Simulation summary

PET-OMat-S (machine-learned potential) run on Ti (Fm-3m) finished: ΔE vs. HCP = 47.13 meV/atom